First-principles data

rock-salt BrK (Fm3̄m) was studied in r²SCAN, where its low-frequency dielectric constant equals 4.8. When BrK (Fm-3m) is measured, the static permittivity is 4.9 (B1, 10^2 to 10^10 Hz).
Within GGA-PBEsol, RbCs2Cu3P2 (R-3m) is found to have a low-frequency dielectric constant of 13.9.
Within GGA-PBEsol, triclinic Bi₂LuO₈Y (P1̄) (2 + 2 superlattice) (remark: doubtful) is found to have a low-frequency dielectric constant of 22.4.
Li2TaNbO4 (P-3m1) (2 + 2 superlattice) was studied in GGA-PBEsol, where its low-frequency dielectric constant equals 14.2.
Within GGA-PBEsol, Be8CoIrAl2 (P-4m2) (1 + 1 superlattice) (remark: doubtful) is found to have a low-frequency dielectric constant of 37.3.
Within GGA-PBEsol, orthorhombic ordered Zn₀.₅Cd₀.₅As₂ (F222) (1 + 1 superlattice) (remark: doubtful) is found to have a low-frequency dielectric constant of 23.0.
orthorhombic BrCaCl (Cmmm) (1 + 1 superlattice) was studied in GGA-PBEsol, where its low-frequency dielectric constant equals 7.4.
Within GGA-PBEsol, orthorhombic CaCsMgRbSb₂ (Pmm2) (1 + 1 superlattice) (remark: doubtful) is found to have a low-frequency dielectric constant of 12.0.
cubic AuHfIn (F4̄3m) was studied in GGA-PBEsol (remark: doubtful), where its low-frequency dielectric constant equals 24.6.
Within GGA-PBEsol, Nb2CoIrSi2 (P-4m2) (1 + 1 superlattice) (remark: doubtful) is found to have a low-frequency dielectric constant of 32.2.
Within AM05, rock-salt KCl (Fm-3m) is found to have a low-frequency dielectric constant of 5.8. When it is measured, the static permittivity is 4.8 (293 K, 1 MHz to 10 GHz).
Within GGA-PBEsol, tetragonal CMgZn (P4/mmm) (2 + 2 superlattice) (remark: doubtful) is found to have a low-frequency dielectric constant of 39.4.